Calculated properties

## freestanding (001)-oriented tetragonal ZrO2 (P42/nmc) thin film with a thickness of 2 cation layers, indexed on a 3.6 × 3.6 × 5.2 Å cell, bare
r²SCAN+rVV10 results
remark: not checked against measurements
surface stress along the cell's 5.08 Å edge (positive if tensile): 1.55 N/m
surface stress perpendicular to the cell's 5.08 Å edge (positive if tensile): 1.55 N/m
magnitude of the shear surface stress along the cell's 5.08 Å edge: 5.73 N/m